Crystal & Symmetry & Theory & Result \\
\hline
CaSeS & No. 63 & HSE06+D3 & theoretical direct gap Eg,dir 1.712 eV \\
Hf₄SbC₂As & No. 187 & rSCAN & N(E) within ~0.2 eV of EF 0.477 states/eV per atom \\
Ca₂ThTe₂S₂ & No. 65 & SevenNet-0 (machine-learned potential) & speed of sound (shear waves, polycrystal) 1.824 km s⁻¹; elastic Debye temperature θD 192.4 K \\
Pd₂Cd₅Au & No. 65 & DFT-r2SCAN & ΔEf -0.28 eV atom⁻¹ \\